monoclinic Ac4Ga2PN5 (C2/c, No. 15); r2SCAN+rVV10; shear modulus: 43 GPa; Young's modulus: 113 GPa
orthorhombic MgTa2O6 (Pbcn, No. 60); DFT-r2SCAN; net magnetic moment: 0.00 μB/atom
Ba6Hf4O13 (P4/mmm); DFT-r2SCAN; net magnetic moment: 0.00 μB/atom
rhombohedral Ba5W4O15 (R-3m, No. 166), (0001) facet; DFT-r2SCAN; adsorption energy of whole H2 in r2SCAN: -0.06 eV
monoclinic Nb9Ir26Zn9 (C2/m, No. 12); DFT-r2SCAN; volume: 14.7 Å³/atom
orthorhombic HfSnO4 (Cmmm, No. 65), V_O; the study of a defect (r2SCAN, against HSE06's band edges); mid-gap formation energy of an O vacancy at the oxygen-poor limit: 1.19 eV
monoclinic Y7Co6Al5 (C2/m, No. 12); DFT-r2SCAN; shear modulus: 39 GPa; Young's modulus: 102 GPa
La3Ir3O11 (Pn-3); DFT-r2SCAN (remark: the magnetic order is undecided); net magnetic moment: 0.03 μB/atom
Mg18GeSe13S6 (R-3), As on Se's site; r2SCAN+rVV10, against HSE06's band edges; dopant acceptor level above the valence-band top: 0.86 eV
monoclinic Li4CuGa2SbS8 (Pc, No. 7); r2SCAN+rVV10; volume: 20.0 Å³/atom
α-HgCrO4; r2SCAN+U; shear modulus: 15 GPa; Young's modulus: 38 GPa
TiVCo2SnBi (P-4m2), (211) surface, no spin; DFT-r2SCAN (remark: may be polar); surface energy: 1.94 J/m2
tetragonal LiZnGa3As4 (P-42m, No. 111); DFT-r2SCAN; formation energy: -0.46 eV/atom
Na3Li3Sb2 (P3m1); HSE06 with spin-orbit coupling; excess of the least direct gap over the band gap by HSE06 with spin-orbit coupling: 0.10 eV; narrowing of HSE06's band gap by spin-orbit coupling: 0.20 eV
triclinic Ag8Mn7PoF48 (P1, No. 1); r2SCAN+U; largest atomic moment: 2.47 μB; magnetisation: 0.00 T; lead of parallel spins over the best other order: -2 meV per magnetic atom
hexagonal Ti3PtC2 (P63/mmc, No. 194); DFT-PBEsol; formation energy: -0.90 eV/atom
InTe-I; r2SCAN+rVV10; density: 6.28 g/cm³; cohesive energy: 2.95 eV/atom; states at Fermi level: 0.024 per eV per atom; vs experiment: density 6.29 g/cm³ (298 K)
rhombohedral AcMg3Sb3 (R-3, No. 148), Zn_Ac; the study of a defect (r2SCAN+rVV10, against HSE06's band edges); defect's formation energy in mid-gap, under the growth that favours it: 1.40 eV
tetragonal AuInS2 (P42/m, No. 84), (211) facet; r2SCAN+rVV10; semilocal ionisation energy: 6.53 eV; semilocal electron affinity: 3.55 eV
FeCoB8 (Pmn21); DFT-r2SCAN; volume: 7.2 Å³/atom
cubic MgCr2O7 (Pa-3, No. 205); DFT-HSE06; calculated least direct gap: 3.79 eV
Cs2MgBr4 (I4/mmm); r2SCAN+rVV10; density: 4.03 g/cm³; energy above competing phases: 14 meV/atom; cohesive energy: 3.27 eV/atom
tetragonal TiAl2Ge (I4/mmm, No. 139), (112) facet, slab: large; the study of adsorption in BEEF-vdW (on RPBE's structures); spread of the adsorption energy of H over BEEF-vdW's ensemble: 0.09 eV; spread of the adsorption energy of N over BEEF-vdW's ensemble: 0.37 eV; spread of the adsorption energy of H less that of N over BEEF-vdW's ensemble: 0.31 eV
Li4Sr2CaSi2N6 (Cm); DFT-r2SCAN; net magnetic moment: 0.00 μB/atom
monoclinic Ba2SrIrO6 (C2/m, No. 12); DFT-r2SCAN; formation energy: -2.31 eV/atom
hexagonal Sc3Nb2Si3 (P63/mcm, No. 193); DFT-r2SCAN; net magnetic moment: 0.00 μB/atom
monoclinic KSiH3S (C2/m, No. 12); DFT-HSE06; calculated least direct gap: 4.76 eV; density: 1.33 g/cm³; energy above competing phases: -11 meV/atom
cubic Mg3FeO4 (Pm-3m, No. 221); r2SCAN+U; formation energy: -2.63 eV/atom
Ta2WO8 (Cmm2); DFT-r2SCAN; shear modulus: 114 GPa; Young's modulus: 294 GPa
trigonal ZrTi2C3 (P-3m1, No. 164); DFT-r2SCAN; calculated band gap: 0.00 eV
monoclinic ordered Rb1.5Na0.5Mg3SnO6 (C2/m, No. 12); r2SCAN+rVV10; formation energy: -2.38 eV/atom
NdTaO4 (P2/c); DFT-PBEsol (remark: 4f moments left out); net magnetic moment: 0.00 μB/atom